We ran hybrid DFT (HSE06) on YNb3Se6 (P63/mcm) and found that its calculated energy gap is 0.73 eV.

We ran DFT (r2SCAN) on LaAu2GaSi (P4/nmm) and found that its L* (CIELAB colour) is 76, its a* is -2, its b* coordinate in CIELAB colour space is 1 and its C*_ab is 2.

When CaV2O6 (C2/c) is calculated with DFT (r2SCAN), the elastic stiffness C11 is 69.8 GPa, the elastic stiffness C12 is 37.5 GPa, the elastic stiffness C13 is 21.3 GPa, the elastic stiffness C22 is 50.7 GPa, the elastic stiffness C23 is 15.5 GPa and the elastic stiffness C33 is 84.6 GPa.

When Mg4Au2Ga (R-3m) is calculated with DFT (r2SCAN), the Au 5d orbital occupancy per atom is 9.8, the mean energy of the filled gold 5d states measured from the Fermi level is -5.25 eV, the Ga 4s orbital occupancy per atom is 1.7, the mean energy of the filled gallium 4s states measured from the Fermi level is -6.43 eV, the Ga 4p orbital occupancy per atom is 3.4 and the mean energy of the filled gallium 4p states measured from the Fermi level is -3.01 eV.

We ran DFT (r2SCAN) on FrScO2 (Pna21) and found that its m_h* along c is 2.0 m_0, its b-axis hole mass m_h,b is 2.7 m_0 and its a-axis hole effective mass is 4.5 m_0.

We ran r2SCAN+rVV10 on NaSrAg2Te4 (I4mm) and found that its partial DOS of Ag 4d states at E_F per eV and Ag atom is 0.066, its partial DOS of Sr 4d states at E_F per eV and Sr atom is 0.034, its partial DOS of Te 5s states at E_F per eV and Te atom is 0.012 and its partial DOS of Te 5p states at E_F per eV and Te atom is 0.34.

When Ba2LaAl2P4 (C2/m) is calculated with r2SCAN+rVV10, the elastic stiffness C11 is 112 GPa, the elastic stiffness C12 is 30.3 GPa, the elastic stiffness C13 is 26.9 GPa, the elastic stiffness C22 is 87.6 GPa, the elastic stiffness C23 is 38.7 GPa and the elastic stiffness C33 is 88.8 GPa.

We ran DFT (r2SCAN) on Mg6PdAu2 (P-3m1) and found that its reflectivity for light of wavelength 450 nm is 76 %, its reflectivity for light of wavelength 550 nm is 78 %, its reflectivity for light of wavelength 633 nm is 75 % and its reflectivity for light of wavelength 650 nm is 74 %.

When Na4NpO5 (I4/m) is calculated with DFT (r2SCAN), the Np spin moment magnitude (with SOC) is 0.91 Bohr magnetons.

We ran DFT (r2SCAN) on Nb2V3Ga (R-3m) and found that its elastic stiffness C11 is 261 GPa, its elastic stiffness C12 is 164 GPa, its elastic stiffness C13 is 121 GPa, its elastic stiffness C33 is 338 GPa, its elastic stiffness C44 is 82.0 GPa and its elastic stiffness C14 is 6.0 GPa.

When Cs3AcBi2O6 (P-3m1) is calculated with r2SCAN+rVV10, the splitting of the top two valence bands is 0.16 eV.

When Sr3NbAs4 (Pnma) is calculated with r2SCAN+rVV10, the Nb 4d orbital occupancy per atom is 4.3, the mean energy of the filled niobium 4d states measured from the Fermi level is -2.55 eV, the As 4s orbital occupancy per atom is 1.7, the mean energy of the filled arsenic 4s states measured from the Fermi level is -10.41 eV, the As 4p orbital occupancy per atom is 4.2 and the mean energy of the filled arsenic 4p states measured from the Fermi level is -2.39 eV.

When LaY2Al (P4/mmm) is calculated with DFT (r2SCAN) (remark: metallic, and in good metals electrons carry most of the heat), the bulk/shear modulus ratio is 1.58, the speed of longitudinal sound waves is 4.00 km s⁻¹, the shear sound velocity is 2.34 km s⁻¹, the average sound speed v_avg is 2.60 km s⁻¹, the Debye temperature is 250 K and the minimum phonon thermal conductivity is 0.51 W/m-K.

We ran r2SCAN+rVV10 on SnSbAs2 (Cm) and found that its elastic stiffness C11 is 52.9 GPa, its elastic stiffness C12 is 30.4 GPa, its elastic stiffness C13 is 42.3 GPa, its elastic stiffness C22 is 129 GPa, its elastic stiffness C23 is 62.3 GPa and its elastic stiffness C33 is 95.4 GPa.

We ran DFT (r2SCAN) on BaB4O7 (Pmn21) and found that its electron effective mass is 2.00 m_0.

We ran r2SCAN+rVV10 on Mn3Si2Te6 (P-31c) and found that its bulk modulus B is 39 GPa.